Simulation summary

* trigonal Pd-Au-Sn compound PdAuSn2 (P-3m1), -1% uniaxial strain along [0001]: PBE mean density of states in a window of roughly ±0.2 eV centred on E_F 0.375 states/eV per atom, average band velocity magnitude at E_F 9.171 10⁵ m/s, strain energy E_s 0.931 meV atom⁻¹, uniaxial stress σ (positive in tension) -0.927 GPa